Simulation summary

Calculations on thermal ALD of Ru on Ru(10-11) from Ru(cymene)(chd), then O3 (doses: 10 Pa for 2 s then 100 Pa for 10 s, with 5 s purges, chd: 1,3-cyclohexadiene, cymene: p-cymene) with a mean-field microkinetic model on r2SCAN+rVV10//rev-vdW-DF2 (worse than guessing on published processes) (remark: this model missed its lab check; the model has no sink for the precursor's carbon, so any that stays limits growth; saturation is unsure, as dense layers rebuild the surface; self-limited growth) yield a net GPC (Ru, 300 °C) of 1.4 atoms/nm² and a net GPC (Ru, 400 °C) of 1.6 atoms/nm².
With r2SCAN ΔSCF, we obtain for the H(i)–Vac(As) complex in cubic AlAs (charge +2, atom: As with 4 Al at 2.40 to 2.50 Å, 4.0 Å from the defect) (remark: such values missed their lab check; one k-point can split like atoms by about 0.3 eV) an As 3d core-electron binding energy shift (ΔCEBE) relative to the pristine lattice of 0.80 eV, an initial-state term of ΔEB(As 3d) (defective minus perfect crystal) of 0.82 eV and a ΔEB(As 3d) due to final-state effects (vs. the pristine host) of -0.02 eV.
With r2SCAN+rVV10, we obtain for the reaction Si-O + NH3 → Si-NH2 + H-O of one molecule with one Si-O bond in TiSi2O6 with an amorphous structure (site selected as typical, Si–O distance 1.61 Å, first shell of 4 O for the attacked Si and 2 Si for the leaving O, Si–O–Si = 134°) (remark: this method missed its lab check on reaction energies; a learned potential made the glass; other bonds change too; the search is unsure in glasses with a metal; the attacked bond doesn't fully break; counted from a lower form of the glass) an energy of reaction from the separated gas molecule and glass, negative when energetically favored of 0.87 eV.
With r2SCAN with half a core hole, we obtain for an O atom (neighbours Ga at 1.83 Å (which has 4 O), Ga at 1.93 Å (4 O), Ga at 1.94 Å (5 O)) in a-InGaO (In:Ga = 1:2) (quenched structure 6, no defects, broadening of 1 eV, energy axis shifted so the ZnO peak matches experiment) (remark: such values missed their lab check; a learned potential made the glass) an O K-edge absorption threshold (taken at a cross-section of 0.25 Mb) of 533.18 eV, an E_centroid (O K-edge XAS, 528–548 eV) of 539.04 eV, an O K-edge XAS peak position (1st of 2 peaks) of 535.7 eV and an O K-edge photoabsorption peak location (no. 2 of 2) of 538.2 eV.
With DD-r2SCAN, we obtain for Ir on In's site in zinc-blende InP [F-43m] (in its lowest form at each charge) a charge-state +1 relaxation volume, Fermi level pinned to the valence band edge of -14.9 Å³, a relaxation volume in charge state +1 with the Fermi level at the conduction band minimum of -0.8 Å³, a lower bound over defect orientations of the formation energy change per unit tensile biaxial strain in the (001) plane, charge +1, Fermi level at VBM of 25 meV/%, a max. slope of formation energy vs. (001) biaxial tensile strain across orientational variants of the defect, q = +1, EF = VBM of 77 meV/%, a strain derivative of the defect formation energy for uniaxial stress along [110] (tensile strain positive), charge state +1, EF at the VBM, minimum over defect orientations of -16 meV/% and a formation energy change per unit tensile strain under [110] uniaxial stress, highest value over orientations, q = +1, EF at the valence band maximum of 41 meV/%.
With r2SCAN+rVV10, we obtain for a single W adatom on the uncovered wurtzite ZnO(10-10) surface (remark: a lower site may have been missed; the adatom is metastable, as it's lower once it enters or rearranges the surface; may depend on the cell and k-mesh) a distance to the closest O atom at the energetically most favorable site of 1.87 angstrom, an adatom z coordinate at its ground-state site, with the clean surface's topmost atom at z = 0 of 1.24 angstrom, a net atomic charge from Bader analysis at the most stable site of 0.99 e and an unsigned Hirshfeld spin moment of the adatom in its ground-state adsorption site of 2.57 μ_B.
Calculations on the reaction Sc(SCH3)3* → Sc vacancy + Sc(SCH3)3(g) at a top Sc atom (originally bonded to 5 F) on ScF3(100) at its fivefold site (1.62 nm² cell) with HSE06-D3(BJ)//r2SCAN+rVV10 (remark: not checked against measurements; a state may be metastable; includes a rearrangement of the surface; the vacancy's form may be peculiar to r2SCAN+rVV10) yield an E_des of the etch product of 6.30 eV.
With HSE06 on r2SCAN+rVV10 geometries, we obtain for Pca2₁ ZrO2 ((011) film, biaxial strain ε = -3%, uniform switching, oxygen passing through the cation planes via the Pbcm structure) (remark: not checked against measurements) a polarization switching barrier of 147.8 meV per formula unit.
With r2SCAN with a full core hole, we obtain for an O atom (neighbours Ga at 1.92 Å (which has 4 O), In at 2.15 Å (5 O), Ga at 2.18 Å (5 O), In at 2.19 Å (5 O); 2.5 Å from the defect) at an O vacancy (charge +2; the missing O was bonded to 1 In and 2 Ga; nearest metals In at 2.2 Å, Ga at 2.7 Å, Ga at 2.8 Å, In at 3.3 Å and Ga at 3.5 Å) in amorphous phase of In-Ga-Zn-O with 1:4:1 cation stoichiometry (broadening = 1 eV, energy calibrated to expt. ZnO peak) (remark: not checked against measurements; a learned potential made the glass) an O K-edge absorption cross section at the 1st of 4 peaks of 0.82 Mb, an O K-edge XAS peak cross-section (peak 2 of 4) of 0.89 Mb, an O K-edge XAS peak height (absolute cross section, 3rd of 4 peaks) of 0.81 Mb and a photoabsorption cross-section σ at O K-edge peak 4 of 4 of 0.42 Mb.
Calculations on a surface Ta atom (bonded to 10 Ta, and to F of the adsorbate; level with the adsorbate-free surface's top heavy atom; one of 4 alike) beside reacted MoF6 (split into F4Mo (on Ta) and 2 × F (on Ta)) on bare Ta(110) surface (coverage = 0.81/nm2) with RPBE ΔSCF on r2SCAN+rVV10 geometries (remark: its lab check passed, but had no case like this; other products may be lower) yield a Ta 4f7/2 core-level binding energy relative to EF (calibrated against one experimental peak) of 22.07 eV and a Ta 4f7/2 core-level shift with respect to the substrate line of 0.50 eV.
Calculations on the band of the bend of OH bonded to Hf and Si (mixed with the Si-O stretch of OH bonded to Si; bend of OH bonded to Si; the higher in wavenumber of 2 such; 2 modes per cell) at the reacting site before the step Hf-O-H* + SiCl4 → Hf-O-SiCl3* + HCl (earlier: HfCl4 binds at O-H and loses Cl as HCl, then H2O replaces the grafted group's Cl with OH, releasing HCl (three times)) on α-cristobalite SiO2(101) with 4.9 single silanols per nm² (1.6 nm² cell) with rev-vdW-DF2 (remark: such values missed their lab check in r2SCAN+rVV10) yield a harmonic vibrational frequency (intensity-weighted average) of 980 1/cm.
Calculations on a Ga atom (bonded to 6 O; 3.31 Å from the defect) at interstitial H (charge -1; as a hydroxyl; nearest metals Ga at 2.4 Å, Zn at 2.4 Å, In at 2.5 Å, In at 2.8 Å and Ga at 3.3 Å) in amorphous InGaZnO4 cooled from the melt at 3 K/ps with r²SCAN (remark: not checked against measurements; a learned potential made the glass; it may ionize in a larger cell; metals trap two of the electrons, and in HSE06 such forms are almost never as stable as charge +1; includes a lasting rearrangement of the glass; without the cell's charged background, about 0.2 eV higher per unit of positive charge; with the core hole its sign may differ) yield an initial-state contribution to the Ga 1s binding energy shift from the average over Ga atoms in the defect-free film of -0.19 eV and a ΔEB(Ga 1s, initial state) with respect to the same site in the defect-free cell of -0.24 eV.
Calculations on a bilayer of GaSe-type GaInS2 (S-In-Ga-S from the bottom) on SnS2 in AbC BccB stacking (registry given bottom first, anions in caps, strained to a shared lattice constant a) with rev-vdW-DF2 with spin-orbit coupling (remark: not checked against measurements) yield a valence-band maximum (VBM) energy referenced to the upper vacuum level, at a fraction 0.28 of the path from Γ to K of -6.257 eV, a VBM weight on layer 1 from the bottom of 18 %, a VBM weight on layer 2 from the bottom of 82 %, a CBM energy at the M point referenced to the top-surface vacuum level of -5.134 eV, a layer 1 character of the conduction-band minimum (bottom layer = 1) of 97 % and a layer 2 character of the conduction-band minimum (bottom layer = 1) of 3 %.
With RPBE on rescaled r2SCAN geometries, we obtain for a single N atom inserted into amorphous TiN (single supercell, most stable site, Ti neighbour distances 1.97, 2.01, 2.06, 2.18, 2.37 Å, ZPE-uncorrected) (remark: not checked against measurements; a most stable site has a host atom moved to another place, and a lower one may have been missed; a learned potential made the glass) a solution energy per atom at the most stable site relative to N2 gas of -1.75 eV.
With HSE06 on r2SCAN geometries, we obtain for an In atom (neighbours O at 2.09, 2.09, 2.11, 2.17 and 2.43 Å; nearest metal Zn at 2.83 Å; 4.85 Å from the defect) at an O vacancy holding one H (charge 0; as H on metal; the missing O was bonded to 4 Zn; nearest metals Zn at 1.9 Å, Zn at 2.1 Å, Zn at 2.1 Å, Zn at 2.7 Å and Zn at 3.3 Å) in a-InZnO (In:Zn = 1:3) (remark: not checked against measurements; a learned potential made the glass; the structure isn't a minimum in HSE06; it may ionize in a larger cell; this method's Ga and In couplings were 30 to 70% too small in two measured radicals; the isotropic part lacks core polarization; this form is never the stable one in HSE06) a Fermi contact term for ¹¹⁵In of 109 MHz, a weakest principal hyperfine coupling to the indium-115 nucleus of 107 MHz, an A_mid(¹¹⁵In) (hyperfine principal value of intermediate magnitude) of 108 MHz and a principal ¹¹⁵In hyperfine coupling constant of greatest magnitude of 111 MHz.
With optB86b-vdW, we obtain for a parallel bilayer of CdI2-type ZnCl2 on PtS2 in AbC AbC stacking (sites lettered from the bottom, anions in capitals, strained to a common lattice) (remark: not checked against measurements) a perpendicular distance between facing atomic planes of neighbouring layers of 3.014 angstrom, an electrostatic potential of the top vacuum region relative to the bottom one of 205.7 mV, an interlayer shear phonon frequency with the layers treated as rigid of 18.2 1/cm and a layer-breathing phonon frequency with the layers treated as rigid of 31.9 1/cm.